compound & symmetry & system & functional & remark & base-10 logarithm of the number of vacancies per host atom needed to bind half of the hydrogen atoms at 100 °C & base-10 logarithm of the number of vacancies per host atom needed to bind half of the hydrogen atoms at 400 °C & base-10 logarithm of the number of vacancies per host atom needed to bind half of the hydrogen atoms at 800 °C \\
\hline
Ti2AlC & P63/mmc & H trapped at a vacancy of C & r2SCAN+rVV10 on rescaled r2SCAN geometries & not checked against measurements & -7.3 & -4.2 & -2.7 \\
WC & P-6m2 & H trapped at a vacancy of C & r²SCAN & not checked against measurements & -6.1 & -3.7 & -2.7 \\
RuTi & Pm-3m & one H atom captured by the Ti monovacancy & PBEsol on rescaled r2SCAN geometries & not checked against measurements; it has a very soft mode at the vacancy, so its vibrations are rough & -14.0 & -8.0 & -5.3 \\
zirconium(III) nitride & Fm-3m & one H atom captured by the Zr monovacancy & r2SCAN+rVV10 on rescaled r2SCAN geometries & not checked against measurements & -9.3 & -5.6 & -3.9 \\
Mo3Al & Pm-3n & H trapped at a vacancy of Al & r2SCAN+rVV10 on rescaled r2SCAN geometries & not checked against measurements & -14.1 & -8.1 & -5.3 \\
Ta2N & P-31m & H trapped at a vacancy of N, the lowest of the inequivalent N sites & RPBE on rescaled r2SCAN geometries & not checked against measurements & -9.0 & -5.2 & -3.4 \\
niobium subnitride & P-31m & one H atom captured by the Nb monovacancy & r2SCAN+rVV10 on rescaled r2SCAN geometries & not checked against measurements & -5.8 & -3.4 & -2.2 \\
Ni2Al3 & P-3m1 & H trapped at a vacancy of Al, the lowest of the inequivalent Al sites & PBEsol on rescaled r2SCAN geometries & not checked against measurements; includes the vacancy's move to another kind of site & -12.2 & -7.4 & -5.1 \\
Ti2AlN & P63/mmc & one H atom captured by the Al monovacancy & RPBE on rescaled r2SCAN geometries & not checked against measurements & -15.8 & -8.8 & -5.6 \\
nickel monoaluminide & Pm-3m & one H atom captured by the Al monovacancy & r2SCAN+rVV10 on rescaled r2SCAN geometries & not checked against measurements; the lone vacancy reconstructs, with one Ni atom moved from its own site to a site of Al & -9.6 & -5.4 & -3.4 \\
gold dialuminide & Fm-3m & one H atom captured by the Al monovacancy & r²SCAN & not checked against measurements & -10.0 & -5.5 & -3.5 \\
rhodium monosilicide & Pnma & one H atom captured by the Si monovacancy & r2SCAN+rVV10 on rescaled r2SCAN geometries & not checked against measurements & -16.4 & -9.2 & -5.7 \\
zirconium disilicide & Cmcm & one H atom captured by the Zr monovacancy & r²SCAN & not checked against measurements; it has a very soft mode at the vacancy, so its vibrations are rough & -7.3 & -4.3 & -2.8 \\
zirconium(IV) carbide & Fm-3m & one H atom captured by the Zr monovacancy & RPBE on rescaled r2SCAN geometries & not checked against measurements; the lone vacancy reconstructs, with host C displaced off the lattice sites & -23.8 & -13.2 & -8.4 \\
OsAl & Pm-3m & H trapped at a vacancy of Al & PBEsol on rescaled r2SCAN geometries & not checked against measurements; the lone vacancy reconstructs, with one Os atom moved from its own site to a site of Al & -12.1 & -6.7 & -4.2 \\
hafnium(III) nitride & Fm-3m & one H atom captured by the Hf monovacancy & r2SCAN+rVV10 on rescaled r2SCAN geometries & not checked against measurements & -4.3 & -2.9 & -2.2 \\
Ta2AlC & P63/mmc & one H atom captured by the Ta monovacancy & r²SCAN & not checked against measurements & -5.6 & -3.3 & -2.1 \\
platinum dialuminide & Fm-3m & one H atom captured by the Pt monovacancy & r2SCAN+rVV10 on rescaled r2SCAN geometries & not checked against measurements & -9.1 & -5.3 & -3.5 \\
molybdenum hemicarbide & Pbcn & one H atom captured by the Mo monovacancy & r²SCAN & not checked against measurements & -4.8 & -2.8 & -1.8 \\
dipalladium silicide & P-62m & one H atom captured by the Pd monovacancy, the lowest of the inequivalent Pd sites & PBEsol on rescaled r2SCAN geometries & not checked against measurements & -4.4 & -2.3 & -1.2 \\